Computed values

ordered Cd0.5Zn0.5Se (P3m1, #156) by DFT-PBE => lowest optical phonon at the zone centre (negative if imaginary) 41.46 cm⁻¹